Calculated properties

ferroelectric orthorhombic (Pca2_1) Hf0.5Zr0.5O2(001) sandwiched between RuAl(110) electrodes under short-circuit conditions, 8 cation planes thick, ordered alloy, CsCl-type RuAl strained to fit the film, abrupt single-domain model, polarization counted from cubic fluorite, with 1/2 N added for each outermost cation at its top interface, polarized away from the top interface, at the interface that the polarization points away from; r²SCAN+rVV10 (remark: not checked against measurements); surface density of contacts between the film's O and the electrode's Al 10.1 per nm²; min. contact length (film O to electrode Al) 1.82 Å; avg. contact length, film O to electrode Al 1.87 Å; surface density of contacts between the film's N and the electrode's Al 5.0 per nm²; min. contact length (film N to electrode Al) 1.88 Å; avg. contact length, film N to electrode Al 1.91 Å
RuAl(110)/w-ZnO(0001)/RuAl(110) heterostructure under short-circuit boundary conditions, 8 cation planes thick, CsCl-type RuAl strained to fit the film, abrupt single-domain model, at the interface that the polarization points away from; r²SCAN+rVV10 (remark: not checked against measurements; the electrode is strained by up to 6.2%; an electrode reconstructed); surface density of contacts between the film's O and the electrode's Al 11.1 per nm²; min. contact length (film O to electrode Al) 1.87 Å; avg. contact length, film O to electrode Al 1.91 Å; surface density of contacts between the film's Zn and the electrode's Al 2.2 per nm²; min. contact length (film Zn to electrode Al) 2.72 Å; avg. contact length, film Zn to electrode Al 2.72 Å